Calculated properties

1. AgTeO3 in R3, no. 146: r2SCAN volume 14 Å³/atom